Simulation summary

formula	case	method	remark	shortest Ga-Mo distance from the solute [Å]	shortest Ga-O distance from the solute [Å]	Bader charge of the Ga solute [e]	Voronoi volume of the Ga solute [Å³]
Ga at the Mo/SiO₂ coincidence phase boundary, (110) plane of Mo against the O-terminated (0001) plane of α-quartz SiO₂	ground-state solute site, one solute per 1.19 nm² of interface, lattice-matched at 17:6 surface cells with a 4.7° twist, SiO₂ strained by -0.9% and -4.3%	r²SCAN	an idealized interface, with no sites tried inside the SiO2; the partner has distorted	2.59	3.26	-0.18	16.8